According to r2SCAN with HSE06 band edges, an AlZn/a-HfO2 gate stack (remark: a learned potential made the glass; doubtful) has a barrier height ΦBp of 4.41 eV. According to r2SCAN with HSE06 band edges, an AlMo/a-ZrO2 gate stack (remark: a learned potential made the glass; doubtful) has a barrier height ΦBp of 4.14 eV. According to r2SCAN with hybrid band edges, amorphous Hf1O1.71N0.19 on GaN (remark: a learned potential made the glass) has a ΔEv (barrier for holes) of 0.458 eV. According to r2SCAN+rVV10 with HSE06 band edges, monolayer PbI2 on In(001) (remark: this method failed a lab check: a barrier's change between two contacts, against spectra) has a barrier height ΦBp of 2.82 eV. At the r2SCAN with HSE06 band edges level, a W3Al/a-HfO2 gate stack (remark: a learned potential made the glass; doubtful) shows a barrier height ΦBp of 4.21 eV. At the r2SCAN with HSE06 band edges level, a CuHf/a-HfO2 gate stack (remark: a learned potential made the glass; doubtful) shows a barrier height ΦBp of 4.34 eV. At the r2SCAN with HSE06 band edges level, a Ti3Tl/a-ZrO2 gate stack (remark: a learned potential made the glass; doubtful) shows a barrier height ΦBp of 4.13 eV. At the r2SCAN+rVV10 with HSE06 band edges level, the Nb(100)/1L BiOCl contact (remark: the sheet didn't stay whole; this method failed a lab check: a barrier's change between two contacts, against spectra) shows a barrier height ΦBp of 4.09 eV.